First-principles data

With DFT-HSE06, we obtain for BiScNpO₆ (No. 163) a theoretical Eg^dir of 2.86 eV.